First-principles data

crystal  system  theory  remark  result
Ru(cymene)(chd) adsorbed on Ru(10-15) precovered with 5.9 O per nm²  1.69 nm² cell, chd: 1,3-cyclohexadiene, cymene: p-cymene  rev-vdW-DF2  the layer rearranges into a higher form than its reference, and a lower one may exist; an adsorbate's ring lies on the surface, and has nearly left its metal; an adsorbed state may be short-lived; it may split as it lands; the search may have missed a lower arrangement of the layer  net Bader charge on the adsorbate -0.18 e
MoO2Cl2 adsorbed on Mo(321) with a precoverage of 7.2 CO nm⁻²  A = 1.11 nm²  rev-vdW-DF2  the layer rearranges into a higher form than its reference, and a lower one may exist; it may split as it lands  net Bader charge on the adsorbate -2.11 e; work function change on adsorption 0.19 eV; highest harmonic wavenumber of the adsorbate 506 cm-1